Simulation summary

RPBE//rev-vdW-DF2 predicts that Ta(N(CH3)2)3 adsorbed on N-terminated ε-TaN(10-11) (remark: the same calculation in rev-vdW-DF2 missed its lab check) has an energy of formation from Ta(s), CH4(g), NH3(g) and H2(g) of 5.14 eV. RPBE//rev-vdW-DF2 predicts that CCCCHO(ads) on Mo(110) (remark: the same calculation in rev-vdW-DF2 missed its lab check) has a formation energy referenced to gas-phase CH4, H2O and H2 of 5.08 eV. HSE06 (relaxed in HSE06) predicts that one added water molecule (whole or as two hydroxyls) in amorphous In-Ga oxide (In:Ga = 1:2) (at a site beside a void where it rests at charge 0 as two hydroxyls, with O bonded to Ga at 1.86 Å, Ga at 2.09 Å, and O bonded to Ga at 1.89 Å, Ga at 2.07 Å, Fermi level at the conduction band minimum, against water vapour) (remark: a learned potential made the glass; not checked against measurements, and a related check on crystals missed; without dispersion; one site in one model) has a formation energy at charge 0 of -0.91 eV. rev-vdW-DF2 predicts that CH3C(C)CCCH3(ads) on Ru(10-11) (remark: this method missed its lab check) has a formation energy ΔEf with respect to gaseous CH4 and H2 of 3.99 eV. HSE06 predicts that interstitial F in amorphous In2O3 (at a site where it rests at charge -1 as a fluoride ion, with F bonded to In at 2.12 Å, In at 2.14 Å, Fermi level at the conduction band minimum, against ½F2) (remark: a learned potential made the glass; not checked against measurements; one site in one model; includes a lasting rearrangement of the glass) has a formation energy at charge -1 of -2.54 eV. r²SCAN+rVV10//rev-vdW-DF2 gives adsorbed Ni(CH2CCH2) on Si-terminated NiSi2(111) (remark: the same calculation in rev-vdW-DF2 missed its lab check) a formation energy w.r.t. Ni(s) + CH4(g) + H2(g) of 3.02 eV. r²SCAN+rVV10//rev-vdW-DF2 gives CH3CCHC(ads) on Ni(111) (remark: the same calculation in rev-vdW-DF2 missed its lab check) a formation energy ΔEf with respect to gaseous CH4 and H2 of 4.68 eV. optB88-vdW//rev-vdW-DF2 gives MoO2(NH)Br2 adsorbed on Mo/N-terminated β-Mo2N(001) (remark: the same calculation in rev-vdW-DF2 missed its lab check; some starts fell apart, so it may be short-lived) a formation energy referenced to solid Mo and gas-phase HBr, NH3, H2O and H2 of -6.06 eV. rev-vdW-DF2 predicts that AlH2(N(CH3)3) adsorbate on the Al/Ir-terminated (110) surface of IrAl (remark: this method missed its lab check; a bond is so stretched that an adsorbate may be little more than its pieces; some starts fell apart, so it may be short-lived) has an energy of formation from Al(s), CH4(g), NH3(g) and H2(g) of -0.58 eV. r2SCAN gives amorphous indium zinc oxide (1:3 In:Zn) with one O replaced by N (fourfold oxygen site, Zn–O bonds of 1.92, 1.96, 1.99 and 2.02 Å before substitution, εF at the CBM, ½N2 and ½O2 as references) (remark: a learned potential made the glass; not checked against measurements, and a related check on crystals missed; one site in one model) a formation energy at charge +1 of 4.60 eV. RPBE//rev-vdW-DF2 gives CC(O)CHC(C)O(ads) on Rh(211) (remark: the same calculation in rev-vdW-DF2 missed its lab check) a formation energy referenced to gas-phase CH4, H2O and H2 of 8.20 eV. optB88-vdW//rev-vdW-DF2 gives Co(CH3NC(CH3)NCH2)/CoSi(100) (Co/Si-terminated) (remark: the same calculation in rev-vdW-DF2 missed its lab check) an energy of formation from Co(s), CH4(g), NH3(g) and H2(g) of 3.81 eV. rev-vdW-DF2 predicts that CHCHCHCHCCHCHCH on Al-terminated θ-CuAl2(001) (remark: this method missed its lab check) has a formation energy ΔEf with respect to gaseous CH4 and H2 of 8.75 eV. HSE06 gives Cl on O's site in amorphous In-Ga-Zn oxide (In:Ga:Zn = 5:1:3) (at an O site originally bonded to Zn at 1.99 Å, In at 2.08 Å, Zn at 2.12 Å, In at 2.19 Å, Fermi level at the conduction band minimum, against ½Cl2 and ½O2) (remark: a learned potential made the glass; not checked against measurements; one site in one model; may include the glass's own relaxation) a formation energy at charge +1 of 1.19 eV. optB88-vdW//rev-vdW-DF2 gives SiCH2CHCH2 adsorbed on RhSi(011) (MnP type, b < a < c setting) with Si termination (remark: the same calculation in rev-vdW-DF2 missed its lab check) a formation energy referenced to gas-phase CH4, SiH4 and H2 of 1.68 eV. DD-PBE0 gives interstitial F in amorphous InGaZnO4 (cooled at 3 K/ps) (at a site where it rests at charge -1 as a fluoride ion, with F bonded to Zn at 2.06 Å, Zn at 2.08 Å, Fermi level at the conduction band minimum, against ½F2) (remark: a learned potential made the glass; not checked against measurements; one site in one model) a formation energy at charge -1 of -3.28 eV.